DFT results

Compound  Case  Functional  Remark  Result
H/Ge(100)-(2×1) with H-Ge-Ge-H dimers  etch step (*Ge)2(*GeH)GeH + NF2(g) → (*Ge)2(*GeH)Ge• + NHF2(g) (NF2• taking H), 1.28 nm² cell  transition-state theory on HSE06-D3(BJ)//r2SCAN+rVV10 with a ωB97M-V cluster correction  r2SCAN+rVV10 missed its lab check on barriers; semilocal DFT tends to lower or remove radicals' barriers  log10 of the rate of crossing the barrier in s⁻¹ (from the gas at 1 Torr, per free site, 25 °C) -4.4; log10 of the rate of crossing the barrier in s⁻¹ (from the gas at 1 Torr, per free site, 250 °C) -1.4; log10 of the rate of crossing the barrier in s⁻¹ (from the gas at 1 Torr, per free site, 600 °C) 0.4; log10 of the rate constant of crossing the barrier in s⁻¹ (from the adsorbed state, 25 °C) 3.8
α-quartz SiO2(10-10) with 7.6 × 10¹⁴ vicinal silanols cm⁻²  etch step (*O)2SiF2 + HF(g) → (*O)SiF3 + *OH (HF breaking the Si-O back bond; once the site has reacted with 1 HF), 1.31 nm² cell  transition-state theory on r2SCAN+rVV10  this method missed its lab check on barriers  log10 of the rate of crossing the barrier in s⁻¹ (from the gas at 1 Torr, per free site, 250 °C) -4.9; log10 of the rate of crossing the barrier in s⁻¹ (from the gas at 1 Torr, per free site, 600 °C) -1.9; log10 of the rate constant of crossing the barrier in s⁻¹ (from the adsorbed state, 25 °C) -12.1; log10 of the rate constant of crossing the barrier in s⁻¹ (from the adsorbed state, 250 °C) -1.6; log10 of the rate constant of crossing the barrier in s⁻¹ (from the adsorbed state, 600 °C) 4.0
OH-passivated Si(111) with one OH per outermost Si atom  etch step (*Si)3Si(OH) + HF(g) → (*Si)2SiF(OH) + *SiH (HF breaking the Si-Si back bond), 1.15 nm² cell  transition-state theory on HSE06-D3(BJ)//r2SCAN+rVV10 with a ωB97M-V cluster correction  r2SCAN+rVV10 missed its lab check on barriers  log10 of the rate of crossing the barrier in s⁻¹ (from the gas at 1 Torr, per free site, 250 °C) -9.4; log10 of the rate of crossing the barrier in s⁻¹ (from the gas at 1 Torr, per free site, 600 °C) -4.6; log10 of the rate constant of crossing the barrier in s⁻¹ (from the adsorbed state, 25 °C) -19.3; log10 of the rate constant of crossing the barrier in s⁻¹ (from the adsorbed state, 250 °C) -5.5; log10 of the rate constant of crossing the barrier in s⁻¹ (from the adsorbed state, 600 °C) 2.0